Simulation summary

Within r²SCAN+rVV10, LiZr2Rh2CuSn2 (R3m) is found to have a rigidity modulus of 49 GPa and a Young's modulus of 132 GPa.

Within r2SCAN, Ti$_{4}$Mo$_{3}$ (R$\bar{3}$, no. 148) is found to have a rigidity modulus of 46 GPa and a Young's modulus of 125 GPa.

Within r2SCAN, Ti$_{5}$C$_{4}$H (P3m1, no. 156) is found to have a rigidity modulus of 157 GPa and a Young's modulus of 379 GPa.

MgAl$_{5}$ (P6$_{3}$/mmc, no. 194) was studied in r2SCAN, where its rigidity modulus equals 39 GPa and its Young's modulus equals 101 GPa.

lithium monosilicide (LiSi) (I4$_{1}$/a, no. 88) was studied in r2SCAN, where its rigidity modulus equals 40.6 GPa and its Young's modulus equals 98 GPa.

Within r²SCAN+rVV10, K8Ag4InAl3As8 (Pccm) is found to have a rigidity modulus of 18 GPa and a Young's modulus of 45 GPa.

ScTi$_{4}$N$_{5}$ (C2/m, no. 12) was studied in r2SCAN, where its rigidity modulus equals 192 GPa and its Young's modulus equals 468 GPa.

Ti$_{3}$InN (Cmcm, no. 63) was studied in r2SCAN, where its rigidity modulus equals 81 GPa and its Young's modulus equals 205 GPa.